Crystal & Symmetry & Method & Mean imaginary relative permittivity ε″ due to interband transitions in the 800–2500 nm range & Volume-normalized absorption cross-section of a small spherical particle in water, averaged over λ = 700–1350 nm [μm² per μm³] & Volume-normalized absorption cross-section of a small spherical particle in water, averaged over λ = 400–700 nm [μm² per μm³] \\
\hline
Ti3AlC & Pm-3m & DFT-r2SCAN & 18.7 & 4.9 & 10.4 \\
AlPd$_6$Se$_2$ & I4mm & DFT-r2SCAN & 42.5 & 3.5 & 18.6 \\
NiLi$_2$Sb & F-43m & DFT-r2SCAN & 4.6 & 16.7 & 13.8 \\
β-ZrSb$_2$ & - & DFT-r2SCAN & 27.6 & 3.5 & 8.1 \\